Crystal	Space group	System	Functional	Magnetic moment [μB/atom]
Ca₂CuFeO₃Se	P4/nmm	-	r²SCAN	0.59
cesium lithium chromium bromide (Cs₂LiCrBr₆)	P3̄m1	parallel spins	GGA-PBEsol	0.30
intermetallic MnCoNi₆	Pmm2	uniaxial [001] strain of +1.5%	DFT-LDA	1.09
vanadium telluride (VTe₂)	P6̄m2	ferromagnetic configuration	vdW-DF2	0.32
HfCuF6	R-3m	on the lattice of HfAgF6	GGA-PBEsol	0.12
intermetallic CoPdAu₂In	P3m1	uniaxial [0001] strain of +1%	r²SCAN	0.00
Ba2UMnS6	Fm-3m	+1% uniaxial strain along [110]	r²SCAN	0.50
intermetallic Co₄Pd₅PtNi₂	P1	P1 atomic arrangement with 40% mixed pairs	r²SCAN+rVV10	0.96
intermetallic NpCu₄Al₈	I4/mmm	(001)-plane biaxial strain: +1.5%	r²SCAN	0.34
intermetallic MnFe₂Pt₂Co₅	P4/mmm	-	BEEF-vdW	1.86
MgFe3O4	Pm-3m	spins parallel	GGA-PBEsol	1.50
intermetallic Co₆RhNi	Pmm2	-	MGGAC	1.54